Calculated properties

Within r²SCAN, GeRuO₃ (space group Cmc2₁, #36) (remark: the magnetic order is undecided) is found to have a magnetic moment of 0.04 μB/atom.

Within r2SCAN+rVV10, Mn₆As₂Te₃ (space group Cmme, #67) is found to have a magnetic moment of 0.00 μB/atom.